Simulation summary

formula, symmetry, theory, remark, formation energy [eV per atom]
Bi5SbS9, Cm, r2SCAN+D4, doubtful: it includes the strain energy of another functional's geometry, -0.44